Compound, Symmetry, Theory, Resistivity ρ at 300 K [μΩ·cm]
B2 ScPd, -, DFT (r2SCAN), 10.8
antiperovskite Sc3InB, "Pm-3m, No. 221", DFT (PBEsol), 99.8
LaPtSb, P63mc, DFT (r2SCAN), 72.0
LuAl2Si2, "P-3m1, No. 164", DFT (PBEsol), 12.0